* Ga$_3$Na$_3$SiSe$_8$ (space group P$\bar{1}$, No. 2): r²SCAN+rVV10 K$_0$ 26 GPa
* RhVO$_4$ (rhodium vanadium oxide) (space group C2/m, No. 12): r²SCAN+U K$_0$ 179 GPa
* Co$_6$Mg$_2$Y$_2$Ca$_2$KSi$_6$ (space group I4/mmm, No. 139): r²SCAN+rVV10 K$_0$ 55 GPa
* Na$_3$MoO$_5$ (sodium molybdenum oxide) (space group P4$_2$/ncm, No. 138): r²SCAN+U K$_0$ 43 GPa